Simulation summary

According to LAK ΔSCF on r2SCAN geometries, an O atom (neighbours Zn at 1.93 Å (which has 4 O), Zn at 2.05 Å (4 O), In at 2.18 Å (6 O), In at 2.39 Å (6 O); 2.59 Å from the defect) at an O vacancy (charge 0; the missing O was bonded to 1 In, 1 Ga and 2 Zn; nearest metals Ga at 1.5 Å, Zn at 1.8 Å, In at 2.3 Å, Zn at 2.6 Å and Ga at 3.4 Å) in InGaZnO₄ (amorphous, quench rate = 270 K/ps) (remark: not checked against measurements; a learned potential made the glass; the structure isn't a minimum in HSE06; includes a lasting rearrangement of the glass) has a ΔBE(O 1s) relative to the O mean in the defect-free film of -0.39 eV.